DFT results

hydrogenated a-SiC containing 42 atom % H (Si40C44H60 supercell), one Ar atom, passing through the bottleneck of one cell (ring of 12 Si and 12 C), centred 1.4 Å from the nearest atom of the undeformed glass, tightest contact Ar to H at 2.23 Å by PBE0-D3(BJ) on r2SCAN+rVV10 geometries (remark: not checked against measurements; the glass is a bond-switching model) => gas permeation barrier, taken as the maximum insertion energy along the easiest path through the glass with respect to the free gas 2.23 eV, diffusion barrier (highest point on the lowest-barrier path through the glass, relative to the lowest-energy site) 1.87 eV
AlMe3 adsorbed on β-Si3N4(0001) with 6.0 NH2 and 6.0 NH per nm², molecularly adsorbed at 0.67 per nm² by rev-vdW-DF2//r2SCAN+rVV10 (remark: not checked against measurements) => adsorption energy relative to ½ Al2Me6 -0.85 eV
wurtzite Zn0.67Mg0.33O with lanthanum substituted on 12.5% of cation sites and a compensating cation-vacancy concentration of 6.25% of cation sites, fully relaxed Zn23Mg16La6O48 supercell, one special quasi-random structure by HSE06 (remark: the same calculation in r2SCAN+rVV10 missed its lab check) => high-frequency dielectric constant perpendicular to the c axis 3.41, ε_zz^∞ (z ∥ c) 3.43
Al0.75Sc0.25N with 8.33% cation-site La doping in the layered-hexagonal (h-BN-type) phase, layers held planar, film constrained in plane to the (0001) net of the wurtzite phase, equibiaxial strain -1%, alloy modeled by one Al32Sc12La4N48 SQS by r2SCAN+rVV10 => volume per cation 22.05 Å³, c/a lattice parameter ratio 1.471, mean of the two in-plane normal stresses (positive in tension) -27.6 GPa